Calculated properties

LDA run on polar orthorhombic (Pca21) HfO2 with Si on 6.25% of the cation sites, clamped to the polar phase's (001) plane at -2% biaxial strain, in its own lowest orientation, one quasi-random Hf30Si2O64 cell (remark: not checked against measurements) finished: ΔE relative to the polar Pca2_1 film = 0.0 meV per formula unit
r2SCAN+rVV10 run on AlN(10-10), with one OH on each top Al and one H on each top N, after replacing 2.2 OH per nm² by Cl, 0.93 nm² cell (remark: the starting surface has a lower form) finished: valence band edge of the top half of the slab, referenced to the vacuum level = -7.43 eV, LUMO level of the upper half of the slab relative to vacuum = -2.41 eV
r2SCAN with HSE06 band edges run on alpha-quartz GeO₂ in P3₁21, no. 152, carbon replacing germanium (remark: a further charge may be stable) finished: sole stable charge state = 0.00 e
optB88-vdW//rev-vdW-DF2 run on CN adlayer on Si-terminated CoSi₂(111), 1.12 nm² cell (remark: not checked against measurements; at best metastable in rev-vdW-DF2) finished: adlayer energy of formation normalized per adsorbate, 9.9 adsorbates per nm², reference gases CH₄, NH₃ and H₂ = 2.71 eV
HSE run on RhHg₂ in P4/mmm, no. 123, r2SCAN structure finished: ρ₀λ product along a (constant mean free path approximation) = 14.7 ×10⁻¹⁶ Ω m², ρλ along the c axis at constant λ = 19.0 ×10⁻¹⁶ Ω m², ρλ product (constant mean free path, from the direction-averaged conductivity) = 15.9 ×10⁻¹⁶ Ω m²
LDA run on wurtzite-type GaN with boron substituted on 20.8% of the cation sites, stress-free, one quasi-random Ga38B10N48 cell (remark: the same calculation in r2SCAN+rVV10 missed its lab check) finished: ε∞ (E ⊥ c) = 5.58, optical dielectric constant along the c-axis = 5.87
DD-PBE0 on HSE06 geometries run on monoclinic HfO₂ in P2₁/c, no. 14, complex formed by magnesium replacing hafnium and a vacant oxygen site, charge +1, spin 1/2, on the O site with 3 Hf at a mean 2.08 Å, about C1 symmetry, nucleus: O with 1 Mg at 2.18 Å and 2 Hf at 2.18 to 2.28 Å, with the most spin (remark: this charge is never the stable one) finished: ¹⁷O isotropic hyperfine coupling constant = -42.6 MHz, anisotropic part b of the ¹⁷O hyperfine interaction (A∥ = a_iso + 2b) = -122 MHz, CQ(¹⁷O) = -13.9 MHz, Voronoi spin population of the atom = 0.813 electrons
r2SCAN+rVV10 run on Pca2_1 ZrO₂ (010) slab in vacuum (5 cation layers), polar axis c, bare (remark: not checked against measurements; it may have no barrier to the lower form; only metastable) finished: surface energy γ (mean of both faces) = 2.2 J/m^2, energy with respect to the bulk monoclinic (P21/c) phase = 771.4 meV per cation, E_rel with respect to the lowest minimum located for this film = 30 meV per cation, absolute difference in E_vac between the top and bottom surfaces = 0.06 eV
CCSD(T)//ωB97X-D3(BJ) run on gas-phase DEA reaction BiOF + e⁻ → BiO⁻ + F (remark: not checked against measurements) finished: thermochemical onset at 0 K = 2.76 eV
GGA-PBEsol run on TiC in Fm-3m, randomly placed Cl atoms on C sites, 2.9 per 100 lattice sites, or 6% of the C sites finished: smallest nearest-neighbour separation between chlorine atoms = 2.90 Å, closest Cl···C contact = 2.98 Å, closest Cl···Ti contact = 2.24 Å, smallest nearest-neighbour separation between carbon atoms = 2.98 Å, closest C···Ti contact = 1.98 Å, smallest nearest-neighbour separation between titanium atoms = 2.79 Å
HSE06-D3(BJ)//r2SCAN+rVV10 run on a-SiO₂ slab with 4.1 surface OH per nm², bis(cyclopentadienyl)dimethylhafnium adsorbed on a full inhibitor layer of acetic acid (bound by AcOH + OH* → C2H3O2* + H2O; 3.4 per nm²), less one molecule per cell,, 1.45 nm² cell (remark: not checked against measurements; one patch of a glass that a learned potential made; the slab has a lower form) finished: molecular adsorption energy (negative if bound) = -0.85 eV
r²SCAN run on 3C-SiC, chromium interstitial finished: nearest-neighbour distance dNN of Cr (neighbour: C), charge +2 = 1.93 Å, nearest-neighbour distance dNN of Cr (neighbour: C), charge +1 = 1.98 Å
harmonic transition-state theory on r2SCAN+rVV10//rev-vdW-DF2 run on H abstraction from H₂O* forming OH* and H* on Ru(10-15) functionalized with 1.8 acac per nm², 1.69 nm² cell, acac: acetylacetonate (remark: the same calculation in rev-vdW-DF2 missed its lab check on clean surfaces' barriers; the barrier may be far too high, as the path may not begin at the reactant's lowest pose; any barrier to entering the layer is left out) finished: log10(reaction probability per collision from the gas) at 300 °C, site blocking by the layer ignored = -0.7
harmonic transition-state theory on rev-vdW-DF2 run on reaction Ti(N(CH3)2)3* → Ti(N(CH3)2)2* + N(CH3)2* on Al-terminated γ-TiAl(110) (remark: this method missed its lab check on barriers; the program warned about an electronic state) finished: 200 °C forward rate constant, log10(k/s⁻¹) = 2.4, 300 °C forward rate constant, log10(k/s⁻¹) = 4.2, 400 °C forward rate constant, log10(k/s⁻¹) = 5.5, 300 °C reverse rate constant per site at unit coverages, log10(k/s⁻¹) = 3.4
r2SCAN+rVV10 run on H-covered Si(100)-(2×1) at 1 ML (one H per dimer atom), reaction Si-H* + InMe3 → Si-InMe2* + CH4 (ligand exchange on a hydrogen-ended surface), 1.18 nm² cell finished: In–Si distance for the bond formed in the reaction, in the product = 2.59 Å
transition-state theory on rev-vdW-DF2//r2SCAN+rVV10 run on Cu(111) (clean surface), tris(dimethylamino)(methyl)silane adsorbed, 0.88 nm² cell, gas at 10 Pa (remark: this method missed its lab check on desorption) finished: log10 of the equilibrium site occupancy (fraction of sites) by the intact molecule at 250 °C, neglecting reactions = -11.1
B2GP-PLYP-D3(BJ)//ωB97X-D3(BJ) run on gaseous MoO2HCl, name: chlorohydridodioxomolybdenum (remark: not checked against measurements) finished: adiabatic ionisation energy to the rearranged cation = 9.05 eV, electron affinity (vertical) = 1.59 eV, adiabatic EA = 2.24 eV, anion VDE = 2.54 eV
r²SCAN run on Co at the Mo/SiO₂ coincidence phase boundary, (110) plane of Mo against the O-terminated (0001) plane of α-quartz SiO₂, one solute atom per 1.19 nm², matched at 17:6 surface cells, rotated by 4.7°, SiO2 strained by -0.9% and -4.3% (remark: not checked against measurements; an idealized interface, with no sites tried inside the SiO2; the partner has distorted; the conductor would break within itself first; the fracture surfaces are metastable; the bare oxygen-rich face may have a lower form) finished: E_seg^FS, solute from a bulk substitutional site in Mo to the Mo fracture surface (negative = binding) = -1.98 eV
r2SCAN molecular dynamics run on Si₀.₅Ge₀.₅(100)(2×1) with one H at each end of every dimer, after taking up 2.4 × 10¹⁴ HF/cm², recoil ejection of SiF3 from the surface, kick along the outward normal to the group SiF3 as a whole, which has 1 Si-Ge bond to the surface and whose Si lies 1.01 Å below the highest atom, 1.22 nm² cell at 0 K, one trajectory after a recoil of 4.088 eV finished: magnetic moment summed over the atomic spheres of the SiF₃ at 17.8 fs = 0.00 Bohr magnetons, magnetic moment summed over the atomic spheres of the SiF₃ at 37.3 fs = 0.00 Bohr magnetons, magnetic moment summed over the atomic spheres of the SiF₃ at 59.8 fs = 0.00 Bohr magnetons, magnetic moment summed over the atomic spheres of the SiF₃ at 89.8 fs = 0.00 Bohr magnetons, magnetic moment summed over the atomic spheres of the SiF₃ at 131.8 fs = 0.39 Bohr magnetons
r2SCAN + T-matrix and Boltzmann transport run on diamond (C), substitutional antimony, charge +1, no free-carrier scattering, 1e20 defects/cm³, 300 K, relaxation-time approximation (remark: this method missed its lab check on dopants that give free carriers) finished: phonon frequency at 50% cumulative lattice thermal conductivity = 13 THz, mean free path below which phonons carry 50% of the heat = 110 nm
ωB97M-V//ωB97X-D3(BJ) run on gas-phase elimination of atomic bromine from SiBr₄⁺ yielding SiBr₃⁺ (remark: not checked against measurements) finished: energy change on dissociation at 0 K = 0.98 eV
RPBE run on Ti at the coincidence interface of Mo(110) with TiN(001), one solute atom per 0.84 nm², matched at 12:10 surface cells, rotated by 26.2°, TiN strained by -1.9% and -4.1% (remark: the same calculation in r2SCAN missed its lab check; an idealized interface, with no sites tried inside the TiN; the fracture surfaces are metastable) finished: solute-induced change in the work of separation per solute atom in the Rice-Wang model, solute on the TiN side after fracture (negative = embrittling) = 3.54 eV
scalar-relativistic MP2 run on Fe + Cs system (two neutral atoms in free space), lowest electronic state found, relative to the separate atoms (remark: not checked against measurements) finished: potential energy of interaction with the atoms 0.4 Å apart = 4162.8 eV, potential energy of interaction with the atoms 0.45 Å apart = 2973.5 eV, potential energy of interaction with the atoms 0.5 Å apart = 2122.8 eV, potential energy of interaction with the atoms 0.6 Å apart = 1145.6 eV, potential energy of interaction with the atoms 0.7 Å apart = 672.2 eV, potential energy of interaction with the atoms 0.8 Å apart = 413.6 eV
PBE0-D3(BJ)//ωB97X-D3(BJ) run on reaction ScCl₂(NCO)(g) + e⁻ → ScCl(NCO)⁺(g) + Cl(g) + 2e⁻ (remark: not checked against measurements) finished: thermochemical onset at 0 K = 12.04 eV
HSE06 on r2SCAN geometries run on amorphous InGaZnO_x (In/Ga/Zn molar ratio 2/2/1), O atom (bonded to 1 In, 1 Ga and 1 Zn at 1.83 to 2.18 Å), defect-free, quenched sample 1 (remark: such values missed their lab check; a learned potential made the glass) finished: ¹⁷O quadrupolar coupling constant C_Q = -4.88 MHz
r2SCAN-D4//ωB97X-D3(BJ) run on the gas-phase dissociative electron attachment e⁻ + PH(NMe2) → PH⁻ + NMe2 (remark: not checked against measurements) finished: thermochemical onset at 0 K = 1.76 eV
r2SCAN+rVV10 run on W(110) with a terrace F density of 3.5 per nm², etch step *WOF2 + *F → WOF3(g) (the W is an adatom, and takes F from the terrace), 1.13 nm² cell finished: W-F separation at the saddle point (bond formed in the reaction) = 2.74 Å, r‡(W-F), shorter of two cleaved bonds = 2.48 Å, W-F interatomic distance at the saddle point, longer of two bonds the reaction breaks = 4.15 Å, lower-bound estimate of the imaginary harmonic frequency at the transition state = 212 1/cm
LAK with a full core hole on r2SCAN geometries run on amorphous In-Ga-Zn oxide (In:Ga:Zn = 1:1:4), O atom (neighbours Zn at 1.92 Å (which has 4 O), Zn at 1.97 Å (4 O), Zn at 1.98 Å (4 O), Zn at 1.99 Å (4 O)), defect-free, quenched sample 2, 1 eV broadening, energy scale calibrated to ZnO's measured peak (remark: not checked against measurements; a learned potential made the glass) finished: O K-edge σ_abs at peak 1 of 3 = 1.15 Mb, maximum cross-section σ_max of O K-edge absorption peak 2 of 3 = 0.70 Mb, σ_peak (O K-edge XAS, peak 3 of 3) = 0.46 Mb
GGA-PBEsol run on Y,Ti-codoped t-HfO₂ (P42/nmc) with 6.25% Y and 3.12% Ti on the cation sublattice and 1.56% of O sites vacant for charge compensation, stress-free, one quasi-random Hf29Y2TiO63 cell (remark: not checked against measurements) finished: tr(ε∞)/3 = 5.15
transition-state theory on r2SCAN-D4//PBE0-D3(BJ) with Lindemann falloff run on gas-phase reaction SiH3N(CH3)2 → SiHN(CH3)2 + H2 (remark: the same calculation in ωB97M-V missed its lab check on main-group rates) finished: log₁₀ of the unimolecular rate constant k_uni (s⁻¹) at 300 °C in 100 Pa of N₂ = -8.3
PBE0-D3(BJ) run on gas-phase reaction ZrEt3 → ZrEt2 + Et finished: R(Zr-C_LG) in the reactant, LG = leaving group = 2.204 Å, Σ(Wiberg-Mayer bond orders) to the leaving ligand = 0.88, k_rel (relaxed force constant) of the bond undergoing dissociation = 156 N/m, atoms-in-molecules (AIM) charge on the leaving ligand in the reactant = -0.56 e, vertical electronic dissociation energy (unrelaxed fragments) = 328 kJ/mol
HISS run on interstitial H near the a-SiO₂/a-InGaZnO₄ interface, 5.7 Å into the amorphous SiO2 from interface 1, bonded to 1 O at charge +1, bonded to 1 Si at charge -1, Fermi level at the VBM of amorphous InGaZnO4, against H2 molecules (remark: one site in one model; not checked against measurements) finished: formation energy of the defect with charge q = 0 = 2.27 eV